Calculated properties

formula, space group, case, theory, remark, result
HgZn2S2Se, P3m1, "(11-20) surface, 9.9 Å film", r2SCAN+SOC, doubtful: it includes the strain energy of another functional's geometry, γ_surf 0.34 J/m2
Sc-Cr-Pt compound Sc2CrPt9, #123, -, BEEF-vdW, -, density of states N(E) averaged over approximately EF ± 0.4 eV 0.841 states/eV per atom; near-EF spin polarization 28.82 %; max. atomic spin moment ms 2.900 μ_B
Cs3PtO4 (cesium platinum oxide), #139, -, DFT (r2SCAN), -, density of states N(E) averaged over approximately EF ± 0.4 eV 0.938 states/eV per atom
ordered GeS0.25Se0.5Te0.25, #6, "2D sheet, 3 layers", r2SCAN+rVV10, doubtful, VBM depth below vacuum 4.65 eV
Sc4RhInGa2, R-3m, "(11-20) surface, 4.7 Å film", DFT (PBEsol), -, calculated band gap 0.00 eV
MgBe2N2 (magnesium beryllium nitride), #164, "(10-11)-oriented surface, 9.1 Å film", hybrid DFT (HSE06), -, calculated direct band gap 3.719 eV
ZrTiN (zirconium titanium nitride), #59, "(010)-oriented surface, 10.3 Å film", DFT (PBEsol), -, density of states N(E) averaged over approximately EF ± 0.2 eV 0.752 states/eV per atom
ordered InP0.2As0.8, #44, -, DFT (r2SCAN), -, calculated direct band gap 0.241 eV
Fr2RbNbTe4 (francium rubidium niobium telluride), #121, -, DD-r2SCANH, -, calculated largest gap near EF 2.710 eV; calculated E_LUMO − E_HOMO 2.710 eV
RuCo4AlSi4 (ruthenium cobalt aluminum silicide), #38, -, DFT (PBEsol), -, volume per atom 11.0 Å³/atom
ordered Mg0.4Cd0.4Hg0.2S0.2Se0.8, #6, -, DFT (r2SCAN), -, formation enthalpy -0.94 eV per atom
AgAlO2, P63/mmc, "Cu substituting for Ag, 1 in 8", r2SCAN+rVV10, -, ΔE_sub -0.20 eV
V2PdAgS4, P-3m1, -, PET-OMat-S (machine-learned potential), -, C44 19.50 GPa; Poisson's ratio (Voigt–Reuss–Hill average) 0.324; isotropic aggregate VP 5.127 km s⁻¹; shear sound speed (polycrystalline) 2.619 km s⁻¹; Debye temperature from elastic constants 341.5 K
Y-Sc-Ir compound YSc2Ir3, #123, "(110)-oriented surface, 9.2 Å film", DFT-LDA, doubtful: it includes the strain energy of another functional's geometry, γ_surf 2.20 J/m2
SnSi3CGe3, #160, "(11-20)-oriented surface, 7.6 Å film", DFT (PBEsol), -, γ_surf 1.19 J/m2
Sr2RhPtN (strontium rhodium platinum nitride), #123, "point defect O(N), 1 in 6", hybrid DFT (HSE06), -, ΔE_sub -2.60 eV